{"compound": "Pb2Hg3SSe4", "space_group": "No. 160", "method": "HSE12s", "remark": "doubtful: the cells may differ in a second way, such as a distortion that only some of them made, so their differences needn't come from the stated change", "computed energy band gap [eV]": 1.01}
{"compound": "CaCo2Ge2", "space_group": "I4/mmm", "system": "on the lattice of GdCo2Ge2", "method": "HSE", "computed energy band gap [eV]": 0.00}